DFT results

A bismuth vacancy (VBi) in Bi$_{2}$Ge$_{2}$S$_{5}$ (P-3m1) (at the allowed chemical potentials that minimize its formation energy) was studied in r2SCAN+rVV10 with HSE06 band edges (remark: further charges may be stable; By its imaginary polar vibration the perfect crystal would distort at 0 K, and these numbers are for the undistorted form), where its formation energy for E$_{F}$ in the middle of the band gap equals -0.38 eV. The (001) surface of La5Pd2O12 (C2/m) (ending in LaO2 over 2 O) was studied in r²SCAN, where its electron work function equals 5.06 eV. Hydrogen at an interstitial site (H$_{\mathrm{i}}$) in CaGeSiO$_{5}$ (C2/c) was studied in r2SCAN with HSE06 band edges (remark: further charges may be stable), where its (+1/-1) defect level above the top of the valence band equals 4.53 eV and its (+1/-1) defect level below the bottom of the conduction band equals 1.19 eV. Hydrogen at an interstitial site (H$_{\mathrm{i}}$) in sulvanite Cu$_{3}$VS$_{4}$ (P-43m) was studied in r2SCAN with HSE06 band edges, where its number of singly occupied orbitals in the +1 charge state equals 0.00, its number of singly occupied orbitals in the 0 charge state equals 1 and its number of singly occupied orbitals in the -1 charge state equals 0.00. Within HSE06, terbium at the strontium position (TbSr) in BaSr$_{3}$O$_{4}$ (Cmmm) (site multiplicity 2, Wyckoff letter b, coordinates 0.5, 0, 0) (remark: 4f levels left out) is found to have a (+1/0) defect level above the top of the valence band of 4.16 eV and a (+1/0) defect level below the bottom of the conduction band of 0.01 eV. Within r²SCAN, migration of the palladium interstitial in Al$_{2}$O$_{3}$ (C2/m) (θ-phase, q = +2) is found to have a migration barrier height along [0 1 0] of 1.05 eV, an upper-bound migration barrier for 2D percolation within the (2 0 -1) plane of 2.37 eV and an E$_{m}$ (3D, upper bound) of 2.56 eV. A randomly substituted solid solution of FeGaO$_{3}$ (R-3c) was studied in r2SCAN+U, where its E$_{form}$ equals -1.91 eV/atom. Europium at the calcium position (EuCa) in orthorhombic perovskite CaZrS$_{3}$ (at the allowed chemical potentials that minimize its formation energy) was studied in r2SCAN with HSE06 band edges (remark: Its formation energy is below zero at every Fermi level, so either the crystal takes up this defect in bulk, or a competing phase that would limit it isn't listed), where its formation energy for E$_{F}$ in the middle of the band gap equals -0.20 eV. Within r²SCAN, the (11-20) facet of ScPtIn (P-62m) (terminated by Sc over 3 Pt and, on the other side, terminated by 2 Sc over In) is found to have a mean E$_{surf}$ of 1.51 J m⁻² and a half the trace of the mean surface stress tensor (tensile positive) of -0.1 N/m. The (001) facet of ZnInGaTeSe$_{3}$ (P1) (terminated by half a layer of Te over Se) was studied in r2SCAN+rVV10, where its electron work function equals 5.31 eV. Carbon at the oxygen position (CO) in ferroelectric orthorhombic ZrO$_{2}$ (4a (0.13, 0.43, 0.36)) was studied in HSE06 (remark: further charges may be stable), where its zero-phonon line (ZPL) for electron capture at q = +3 equals 2.79 eV, its structural relaxation energy after a defect of charge +3 captures an electron equals 1.16 eV, its mean phonon energy of the q → q − 1 electron-capture transition with q = +3 equals 69 meV, its lower-bound Huang-Rhys factor for capture of an electron by the defect with charge +3 equals 16.8, its classical activation energy for non-radiative electron capture by a centre of charge +3 equals 0.58 eV and its photoluminescence peak energy for radiative recombination of a conduction-band electron with the defect in charge state +3 equals 1.63 eV. Within r²SCAN, a small electron polaron in titanite-type CaAlSiO$_{4}$F (remark: no self-trapped carrier was found) is found to have a polaron self-trapping energy of 0.00 eV. Within r²SCAN, the (131) surface of Ge3Se2S (C2/m) (ending in Ge3Se2S over Ge3Se2S) is found to have a Se surface-atom displacement along the outward normal, referenced to the slab center of -0.13 Å and a S surface-atom displacement along the outward normal, referenced to the slab center of -0.24 Å. A tellurium vacancy (VTe) in Cd$_{4}$Te$_{3}$S (Pmn2$_{1}$) (2a (0, 0.16, 0.62)) was studied in r2SCAN+rVV10 with HSE06 band edges (remark: further charges may be stable), where its (+2/0) defect level above the top of the valence band equals 0.87 eV and its (+2/0) defect level below the bottom of the conduction band equals 0.77 eV. Within HSE06, the (0001) surface of CsPb(CO3)F (P-6m2) (ending in PbCO3 over CsF, from the bulk band edges) is found to have an electron affinity (EA) of 1.95 eV. Within DD-RSH-CAM, fluorine at the oxygen position (FO) in Cd$_{4}$OS$_{3}$ (Pmn2$_{1}$) is found to have a (+1/0) defect level above the top of the valence band of 2.31 eV and a (+1/0) defect level below the bottom of the conduction band of 0.02 eV.